Calculated properties

r2SCAN meta-GGA gives tetragonal ThMn2Be2 (I4/mmm, no. 139) an energy of formation of -0.01 eV per atom.
r2SCAN+rVV10 predicts that tetragonal Ba3CoO5 (I4/mcm, no. 140) has an energy of formation of -2.47 eV per atom.
r2SCAN meta-GGA predicts that tetragonal Ta3Co2Ni4Ga3 (I4/mmm, no. 139) has an energy of formation of -0.36 eV per atom.
r2SCAN meta-GGA predicts that tetragonal NdMnRhGe2 (I-4m2, no. 119) has an energy of formation of -0.82 eV per atom.
r2SCAN+rVV10 predicts that orthorhombic Rb3AuPb4 (Pmmn, no. 59) has an energy of formation of -0.33 eV per atom.
r2SCAN+rVV10 predicts that tetragonal AgMnSe2 (I-42d, no. 122) has an energy of formation of -0.44 eV per atom.
DFT (PBE) gives half-Heusler ZrNiSn (F-43m) an energy of formation of -0.69 eV per atom.
HSE06 hybrid DFT gives rhombohedral Ra2SrMoO6 (R-3, no. 148) an energy of formation of -2.58 eV per atom.